Computed values

SnSiO4 (P21) was studied in MACE-MPA-0 (machine-learned potential) (remark: without LO-TO splitting), where its highest Γ-point phonon frequency equals 1034 1/cm.
Cu2Al3 (#12) was studied in r2SCAN meta-GGA (remark: doubtful: it includes the strain energy of another functional's geometry), where its enthalpy of formation equals -0.12 eV/atom.
Within PET-MAD-S 1.6+D3(BJ) (machine-learned potential), a neutral missing Te atom (v_Te) (next to 1 Bi and 2 Sb) in BiSb3Se3Te3 (#6) (40-site supercell, all Δμ = 0 relative to the elemental phases) is found to have a formation energy E_f of 1.59 eV.
Within DFT (PBEsol), CrMoCN (P3m1) (remark: doubtful) is found to have a DOS near E_F (about ±0.4 eV) of 0.455 states/eV per atom.
Within r2SCAN meta-GGA, TaB (#63) is found to have a DOS near E_F (about ±0.2 eV) of 0.200 states/eV per atom and an avg. Fermi velocity v_F of 6.616 10⁵ m/s.
Within PBE0@PBE, Na-site Cd (Cd_Na) in K2NaCl3 (#164) (site fraction 1/4) is found to have a computed widest DOS gap near the Fermi level E_F of 3.490 eV, a computed E_gap (HOMO-LUMO) of 1.593 eV, a total magnetic moment per cell of 0.982 Bohr magnetons and a maximum atom-resolved spin moment of 0.251 Bohr magnetons.
A neutral missing O atom (v_O) (next to 3 Ga) in In2GaAlO6 (#187) (30-atom simulation cell) was studied in DFT (PBE), where its average outward displacement of the defect's nearest neighbors equals -0.097 Å and its maximum host-atom displacement Δr_max equals 0.099 Å.
Within DFT-LDA, CsRbAgBiBr6 (#99) is found to have a cell volume per atom of 34.0 Å³ per atom.